Compound	Space group	System	Method	Calculated bandgap [eV]
Pb$_{4}$SSe$_{2}$Te	P2/m	(001) in-plane biaxial strain of -0.8%	BEEF-vdW	0.38